Computed values

Compound & Symmetry & System & Theory & Remark & Result \\
\hline
orthorhombic SnAuSrF7 & Cmme, orthorhombic & - & DFT-r2SCAN & - & heat of formation -2.7 eV atom⁻¹ \\
Li2Co2Pt5Ga3 & P4/nmm & - & DFT-r2SCAN & - & heat of formation -0.6 eV atom⁻¹ \\
trigonal Al8Pd2NiCoFe4 & P3m1, trigonal & - & r2SCAN+rVV10 & the magnetic order is undecided & highest magnetic moment on any atom 2.73 Bohr magnetons; saturation magnetic polarisation Js 0.54 T; spin polarization ratio at the Fermi energy (absolute value) 27 %; E(lowest non-FM order) − E(FM) 2 meV per magnetic atom \\
monoclinic RuCr2S5 & C2/c, monoclinic & - & r2SCAN+rVV10 & - & density ρ 4.72 g/cc; decomposition energy (negative if stable) 120 meV per atom; E_coh per atom 4.52 eV atom⁻¹; DOS(EF) 0.03 per eV per atom \\
hexagonal CuTa2Zr2C3 & P63/mmc, hexagonal & (10-10)-oriented surface & DFT-r2SCAN & - & workfunction 3.8 eV \\
triclinic FeCN4H7S & P-1, triclinic & - & r2SCAN+rVV10 & - & net spin moment 0.0 Bohr magnetons per atom \\
monoclinic AlYSr2O5 & P21/c, monoclinic & - & r2SCAN+rVV10 & - & volume per atom 14 Å3/atom \\
monoclinic Nb8CoSi2Te8 & C2, monoclinic & - & r2SCAN+rVV10 & - & volume per atom 25 Å3/atom \\
tetragonal Mn2Cu4CaO8 & I4/mmm, tetragonal & - & r2SCAN+U & - & net spin moment 0.3 Bohr magnetons per atom \\
tetragonal AlFe3Mn8Li4O16 & P-4m2, tetragonal & - & DFT-HSE06 & - & density ρ 3.97 g/cc; decomposition energy (negative if stable) 18 meV per atom \\
VCr3Al2 & P4mm & - & DFT-r2SCAN & - & lowest optical phonon frequency at Γ 158 cm⁻¹; ω_max(Γ) without LO-TO splitting 340 cm⁻¹ \\
GeTa2O7 & P21/c & - & r2SCAN+rVV10 & - & calculated minimum direct energy gap 2.83 eV \\